Computed values

| Formula | System | Method | Remark | Transition level above valence band of 4H-SiC (-1/-2) [eV] |
|---|---|---|---|---|
| Al on Si's site with added H near the interface of nitrided SiO2 on 4H-SiC(11-20) | 2.1 Å into the 4H-SiC from interface 1 | HSE06 | one site in one model; a metastable level; the passivant doesn't stay bonded at the defect; its depth differs with its charge; this method missed its lab check | 2.21 |